{"compound": "NbSSe", "space_group": "P63mc", "system": "sheet, 2 layers", "method": "DFT (LDA)", "density of states at the Fermi level [states/eV per atom]": 0.971}
{"compound": "PtNiSi2", "space_group": "Pmc21", "system": "(010) slab, 5.9 Å thick film", "method": "DFT (LDA)", "remark": "doubtful", "density of states at the Fermi level [states/eV per atom]": 0.869}
{"compound": "WGeSi", "system": "film with its surfaces parallel to the (110) planes, thickness: approx. 14 Å", "method": "DFT-PBEsol", "density of states at the Fermi level [states/eV per atom]": 0.613}
{"compound": "MnCo2", "space_group": "P-3m1", "method": "MS2", "density of states at the Fermi level [states/eV per atom]": 1.366, "mean Fermi velocity [10⁵ m/s]": 3.288}